Crystal, Symmetry, Theory, Mean density of states in a window of roughly ±0.2 eV centred on EF [states/eV per atom]
orthorhombic NbRu2Ta2W, Cmmm, HSE06, 0.364